Simulation summary

Formula; Symmetry; System; Functional; Remark; Result; measured
Sr₄Hf₃O₁₀; I4/mmm; external pressure of 5 GPa; PBEsol; -; electron effective mass m* 0.47 mₑ; -
CoNiCu₄Al₄; Cm; uniaxial ε_[001] = +1%, ε_⊥ = 0; r2SCAN; -; "⟨d_NN⟩ 2.409 Å; shortest Co–neighbor distance in the first coordination shell 2.423 Å; longest Co–neighbour distance in the first coordination sphere 2.741 Å"; -
Ag2CoNiAl4; P4mm; -; PBEsol; -; net magnetization 0.06 Bohr magnetons per atom; -
Ta₃WCo₈; R3m; ISPIN = 1; optB86b-vdW; doubtful: it includes the strain energy of another functional's geometry; ΔE vs. the FM-initialized calculation 0.22 meV per Co atom; -
Ca₅PdAu₄; P4/mmm; -; PBEsol; -; "single-crystal elastic constant C44 27.48 GPa; Poisson's ratio (Voigt–Reuss–Hill average) 0.324; longitudinal sound speed in the polycrystalline material 3.280 km/s; polycrystalline transverse sound velocity 1.676 km/s; Debye temperature from elastic constants 198.3 K"; -
Sc₂TiN₃; P3̄m1; -; PET-OMAD-S (machine-learned potential); -; V/N 10.4 Å³ per atom; -
AlAuF₆; R3̄; -; r2SCAN; -; "crystal density 5.846 g/cm^3; ⟨d_NN⟩ 1.848 Å; lattice constant a 4.930 Å"; -
Hf₃Pt₂NiAl₃; P6̄2m; under uniaxial strain of +1.6% in the [0001] direction; r2SCAN; -; mean lateral strain ε_lat -0.675 %; -
Pb₂Cd₂SnSe₅; P1; -; HSE06; -; theoretical E_gap 0.77 eV; -
zinc-blende MgSe; F4̄3m; shear strain of +3.38% between the [001] and [110] directions; r2SCAN; -; electron effective mass m* 0.21 mₑ; -
TiLiAu; I4mm; in the unit cell of TiPdAu; PBEsol; -; "⟨d_NN⟩ 2.713 Å; mean Li-site bond distance (CN = 10) 2.763 Å"; -
Bi₂Te₃; R3̄m; -; SCAN; doubtful: it includes the strain energy of another functional's geometry; ΔH_f 0.03 eV per atom; formation enthalpy = -78.24 kJ/mol (298 K)
PuRu; Pm-3m; +1.6% uniaxial strain along [110]; r2SCAN; doubtful; theoretical E_gap 0.00 eV; -
Ag₂MgSiSeTe₃; Cm; -; PBEsol; -; V/N 28.9 Å³ per atom; -
BaMg₂Au₃; P4/mmm; -; r2SCAN; -; V/N 21.6 Å³ per atom; -
Zr4Mn2Ir4NiPtAl4; I-42m; -; MACE-MPA-0 (machine-learned potential); -; "single-crystal elastic constant C44 86.16 GPa; Poisson's ratio (Voigt–Reuss–Hill average) 0.388; longitudinal sound speed in the polycrystalline material 4.602 km/s; polycrystalline transverse sound velocity 1.970 km/s; Debye temperature from elastic constants 264.1 K"; -
NbCo; R3̄m; -; r2SCAN; -; "crystal density 8.492 g/cm^3; ⟨d_NN⟩ 2.758 Å; lattice constant a 2.758 Å; length of lattice vector c 13.53 Å; smallest separation between any cobalt atom and another atom 2.758 Å"; -
Au₂CdGeS₃Se; Cm; -; PBEsol; doubtful: the gap is so narrow that the bands may be inverted; hole effective mass (harmonic mean over directions) 0.431 mₑ; -
Mg3Hg3Se4Te2; P3m1; at 3 GPa; r2SCAN; -; "lattice constant a 4.324 Å; length of lattice vector c 21.00 Å; crystal density 6.083 g/cm^3; ⟨d_NN⟩ 2.599 Å; shortest Mg–neighbor distance in the first coordination shell 2.523 Å; longest Mg–neighbour distance in the first coordination sphere 2.743 Å"; -
MnFe₂Ni₅; Cmmm; -; PBEsol; -; "DOS within ~0.2 eV of E_F 0.896 states/eV per atom; spin polarization near the Fermi level -16.22 %; maximum local spin moment 2.755 μ_B; E_MAE (easy axis > 0) 0.009 meV/atom; magnetocrystalline anisotropy energy density (positive for an easy axis) 0.132 MJ/m³; orbital magnetic moment μ_L of the most magnetic species 0.009 μ_B"; -
Hg₅ZnS₄Te₂; P3m1; -; GAM; without LO-TO splitting; highest Γ-point phonon frequency 280 cm^-1; -
Ni₂AgSn; Ama2; external pressure of 8 GPa; r2SCAN; -; V/N 13.8 Å³ per atom; -
Sb₂InSn; P4/mmm; under biaxial strain of -1% in the (001) plane; PBEsol+D3(BJ)-ATM+SOC; -; theoretical E_gap 0.00 eV; -
CaCu4SbAs; Cmmm; at 12 GPa; SCAN; -; V/N 14.9 Å³ per atom; -
SrCo2Ga5; Immm; -; HSE06; -; "DOS within ~0.2 eV of E_F 0.414 states/eV per atom; arithmetic mean of the Voigt and Reuss shear moduli 42.31 GPa; isotropic Young's modulus in the Voigt–Reuss–Hill (VRH) scheme 104.1 GPa; Poisson's ratio (Voigt–Reuss–Hill average) 0.231; longitudinal sound speed in the polycrystalline material 4.281 km/s; polycrystalline transverse sound velocity 2.533 km/s"; -
Rh₂Cu₃; R3̄m; -; r2SCAN; -; ΔH_f 0.04 eV per atom; -
Fe₂Rh₅Ni; I4/mmm; -; BEEF-vdW; -; ΔH_f -0.04 eV per atom; -
Nb₄InAlC₂; P6̄m2; -; MS2; -; DOS within ~0.2 eV of E_F 0.428 states/eV per atom; -
CSe2; Cmce; -; PET-OMat-S+D3(BJ) (machine-learned potential); doubtful: it relaxed to a cell whose proportions differ from the given one's by over 8%; ΔH_f 0.73 eV per atom; -
Fe₃In₄; C2/m; external pressure of 12 GPa; r2SCAN; -; net magnetization 0.00 Bohr magnetons per atom; -
Hf₂AuNiCu₂In₂; P4̄m2; -; r2SCAN; -; bulk modulus B 145 GPa; -
CrFe₄Rh; F4̄3m; under biaxial strain of +2.25% in the (001) plane; PBEsol; doubtful; net magnetization 0.94 Bohr magnetons per atom; -